Compound  Space group  Method  Result
CaAgCuSi2  I-4m2  HISS  elastic constant C33 166.8 GPa; elastic constant C44 59.75 GPa; Poisson's ratio (Hill average) 0.256; longitudinal speed of sound in a polycrystal 5.543 km/s; transverse speed of sound in a polycrystal 3.176 km/s; elastic Debye temperature 402.6 K
tetragonal Cs2K2OAt2  I4/mmm  GGA-PBEsol  elastic constant C33 19.34 GPa; elastic constant C44 1.08 GPa
trigonal Co2Zn2Ge  P-3m1  GGA-PBEsol  elastic constant C33 278.0 GPa; elastic constant C44 50.04 GPa; Poisson's ratio (Hill average) 0.319; longitudinal speed of sound in a polycrystal 5.369 km/s; transverse speed of sound in a polycrystal 2.769 km/s; elastic Debye temperature 391.2 K
CsIrTe2  P-3m1  HSE  elastic constant C33 72.89 GPa; elastic constant C44 23.96 GPa; Poisson's ratio (Hill average) 0.252; longitudinal speed of sound in a polycrystal 3.401 km/s; transverse speed of sound in a polycrystal 1.959 km/s; elastic Debye temperature 206.4 K
tetragonal Cu3BiTe4  I4/mmm  GGA-PBEsol  elastic constant C33 160.2 GPa; elastic constant C44 17.61 GPa; Poisson's ratio (Hill average) 0.344; longitudinal speed of sound in a polycrystal 3.541 km/s; transverse speed of sound in a polycrystal 1.729 km/s; elastic Debye temperature 202.1 K
rhombohedral Rh4SiP  R-3m  GGA-PBEsol  elastic constant C33 299.4 GPa; elastic constant C44 125.3 GPa; Drude plasma energy (mean over directions) 7.045 eV; Drude plasma energy (in the basal plane) 6.930 eV; Drude plasma energy (along c) 7.268 eV; resistivity times mean free path, ρλ (mean over directions) 7.662 10⁻¹⁶ Ω m²
tetragonal Nb3C2  P4/mbm  GGA-PBEsol  elastic constant C33 461.6 GPa; elastic constant C44 148.9 GPa; Poisson's ratio (Hill average) 0.266; longitudinal speed of sound in a polycrystal 7.544 km/s; transverse speed of sound in a polycrystal 4.259 km/s; elastic Debye temperature 618.9 K
trigonal Sn2SSe2Te  P3m1  rVV10  elastic constant C33 30.70 GPa; elastic constant C44 7.61 GPa; Poisson's ratio (Hill average) 0.331